Calculated properties

crystal & symmetry & system & functional & Curie temperature by the fit to orders in HSE06 [K] & experiment \\
\hline
Gd$_{2}$Mn$_{2}$O$_{7}$ & Imma & - & HSE06 fit to orders, Monte Carlo & 51 & - \\
Co$_{5}$O$_{4}$(AsO$_{4}$) & F$\bar{4}$3m & transition: Curie & HSE06 fit to orders, Monte Carlo & 359 & - \\
Mg$_{2}$FeOsO$_{6}$ & R3 & transition: Curie & HSE06 fit to orders, Monte Carlo & 466 & - \\
KLiLa$_{5}$MoTc$_{4}$O$_{18}$ & P1 & transition: Curie & HSE06 fit to orders, Monte Carlo & 548 & - \\
pyrochlore Y$_{2}$Mn$_{2}$O$_{7}$ & - & couplings: orders-hse06, transition: Curie, tesla: 5 & HSE06 fit to orders, Monte Carlo & 47 & Curie temperature 15 K (pyrochlore, atypical ferromagnet, long-range order uncertain, DC susceptibility) \\